Calculated properties

Ce3NbO7 (Cmcm, no. 63)
functional: r²SCAN+U
formation energy from the elements: -3.7 eV per atom